LAK on r²SCAN geometries predicts that a Ga atom (with a share of the trapped electrons; neighbours O at 1.89, 1.90 and 1.93 Å; nearest metal Ga at 2.63 Å; 1.65 Å from the defect) at an O vacancy (charge 0; the missing O was bonded to 3 Ga; nearest metals Ga at 1.6 Å, Ga at 1.7 Å, Ga at 2.3 Å, Ga at 3.2 Å and Ga at 3.3 Å) in amorphous oxide of Ga and Zn in the atomic ratio 5:1 (remark: such values missed their lab check; a learned potential made the glass; includes a lasting rearrangement of the glass) has a ⁷¹Ga C_Q of -20.3 MHz and an asymmetry parameter η of the electric field gradient tensor of 0.41. LDA on r²SCAN+rVV10 geometries gives a shorted capacitor of polar (Pca21) Hf0.5Zr0.5O2 (111) between Ir(111) electrodes (6 cation planes thick, ordered alloy, fcc Ir strained to fit the film, abrupt single-domain model, polarization counted from cubic fluorite, with 1/2 O added for each outermost cation at its top interface, at the bottom electrode) (remark: the same calculation in r2SCAN+rVV10 missed its lab check; includes any change in the interface's bonding) a ferroelectric modulation of the electron barrier height (polarisation away from minus towards the electrode) of -0.09 eV.